Formula & Symmetry & Case & Functional & Remark & Result & experiment \\
\hline
hcp Ni & P63/mmc & -1% biaxial strain in the (10-10) plane & MEAM (force field) & - & E(ε) − E(0) 2.539 meV per atom; mean in-plane stress (negative in compression) -3.781 GPa & - \\
Ge2Si & I4/mmm & started as MoSi2 type & PET-MAD-S 1.6 (machine-learned potential) & doubtful & structural energy difference relative to the I4/mmm form 35.84 meV per atom & - \\
Sr$_{2}$PdLi & P4/mmm, No. 123 & - & vdW-DF2 & - & lowest ω$_{opt}$(Γ) (< 0 if imaginary) 57.13 1/cm & - \\
scheelite-type yttrium orthovanadate & - & -4.5% uniaxial deformation along [001] & HSE06+BSE & - & lowest direct exciton binding energy 0.983 eV; optical gap (lowest bright exciton) 3.747 eV; refractive index at 589 nm including excitonic effects 2.284 & unstrained YVO4 (zircon type, I41/amd): refractive index = 1.98 (at 589 nm, synthetic) \\
Cd$_{3}$Mg$_{5}$Se$_{4}$Te$_{4}$ & R3m, No. 160 & - & PET-OMat-S (machine-learned potential) & - & mean atomic volume 31.5 Å3/atom & - \\
thulium oxyselenide (Tm$_{2}$O$_{2}$Se) & P$\bar{3}$m1, No. 164 & - & HSE06 & - & largest local magnetic moment (spin contribution) 1.976 Bohr magnetons & - \\
CoPt$_{4}$Ge$_{3}$ & I4/mmm, No. 139 & in the CoPt$_{4}$Cu$_{3}$ lattice & SOGGA & - & magnetization M 0.00 μ_B/atom & - \\
Sc$_{4}$La$_{4}$Sb$_{3}$As & Amm2, No. 38 & - & PBEsol & - & ΔH$_{f}$ -0.78 eV atom⁻¹ & - \\
PdNi$_{4}$Cu$_{4}$In$_{3}$ & P3m1, No. 156 & - & PBEsol & - & calculated band gap 0.00 eV & - \\
HfCo$_{2}$NiSi$_{5}$ & P3m1, No. 156 & - & r2SCAN+rVV10 & - & mean density of states in a window of roughly ±0.2 eV centred on E$_{F}$ 0.353 states/eV per atom & - \\
Ni$_{2}$CuAl$_{3}$ & P3m1, No. 156 & - & AM05 & - & mean density of states in a window of roughly ±0.2 eV centred on E$_{F}$ 0.447 states/eV per atom & - \\
zircon-type ZrSiO$_{4}$ & - & - & HSE06 & - & incompressibility 229 GPa & bulk modulus = 223.9 GPa (zircon, 298 K, adiabatic) \\
Pb4S3 & R-3m & - & r2SCAN+SOC & doubtful: it includes the strain energy of another functional's geometry & ΔH$_{f}$ -0.36 eV atom⁻¹ & - \\
C$_{6}$H$_{2}$Cl$_{2}$O$_{4}$ & P2$_{1}$/c, No. 14 & (001) in-plane biaxial strain of -2% & DD-r2SCANH & - & calculated band gap 3.30 eV & - \\
cesium uranyl chloride (Cs$_{2}$UO$_{2}$Cl$_{4}$) & C2/m, No. 12 & (010) in-plane biaxial strain of +1.5% & PBEsol & - & lowest ω$_{opt}$(Γ) (< 0 if imaginary) 28.10 1/cm; average high-frequency dielectric constant 2.948; n$_{avg}$ (long-wavelength limit, mean over directions) 1.717 & unstrained Cs2UO2Cl4 (C2/m): refractive index = 1.608 (at 589 nm, least principal value) \\
rhombohedral bismuth ferrite & - & (11$\bar{2}$0) in-plane biaxial strain of -2% & WC & - & largest local magnetic moment (spin contribution) 3.568 Bohr magnetons & unstrained BiFeO3 (R3c): ordered moment = 3.75 μB (for Fe) \\
MoRu & R$\bar{3}$m, No. 166 & - & PET-OMat-S (machine-learned potential) & - & ΔH$_{f}$ 0.13 eV atom⁻¹ & - \\
Ta$_{2}$Re & I4/mmm, No. 139 & in the Ta$_{2}$Cr lattice & PBEsol & - & mean density of states in a window of roughly ±0.2 eV centred on E$_{F}$ 0.333 states/eV per atom; mean Fermi velocity ⟨v$_{F}$⟩ 8.409 10⁵ m/s; VRH shear modulus G 156.1 GPa; E$_{Hill}$ 406.1 GPa; C$_{11}$ 573.5 GPa; C$_{12}$ 237.4 GPa & - \\
ZnAl$_{2}$SnN$_{4}$ & Pm, No. 6 & - & MACE-MPA-0+D3(BJ) (machine-learned potential) & - & ΔH$_{f}$ -0.76 eV atom⁻¹ & - \\
SrP & C2/m, No. 12 & - & PBEsol & doubtful: the average over energy may be far from the value at the Fermi level itself, and can even change the other way & mean density of states in a window of roughly ±0.2 eV centred on E$_{F}$ 0.530 states/eV per atom & - \\
C$_{6}$H$_{6}$In$_{2}$F$_{2}$S$_{4}$ & P$\bar{1}$, No. 2 & pressure: 1 GPa & LDA & - & calculated band gap 2.96 eV & - \\
Hf$_{3}$RuCo$_{2}$ & P$\bar{3}$m1, No. 164 & - & PET-OMat-S (machine-learned potential) & - & VRH shear modulus G 69.47 GPa; E$_{Hill}$ 182.3 GPa; C$_{11}$ 252.7 GPa; C$_{12}$ 114.5 GPa; C$_{13}$ 116.8 GPa; C$_{33}$ 250.9 GPa & - \\
MnRh2Ge4 & P4/mmm & - & HSE06 & - & mean density of states in a window of roughly ±0.4 eV centred on E$_{F}$ 0.249 states/eV per atom & - \\
SrCu2O2 & I41/amd & +1.5% uniaxial strain along [110] & rigid-ion Morse (force field) & doubtful: it relaxed to a cell whose proportions differ from the given one's by over 8% & E(ε) − E(0) 0.436 meV per atom; σ (uniaxial, tension positive) 0.692 GPa & - \\